First-principles data

- DyAgS<sub>2</sub> (R-3m, rhombohedral), P substituting for S: the study of a defect (r2SCAN, against HSE06's band edges, with one trapped carrier's self-interaction removed) defect formation enthalpy at mid-gap E<sub>F</sub> under the growth conditions most favourable to the defect 3.00 eV
- BeCN2 (Cmc21), interstitial H: the study of a defect (r2SCAN, against HSE06's band edges) defect formation enthalpy at mid-gap E<sub>F</sub> under the growth conditions most favourable to the defect 0.54 eV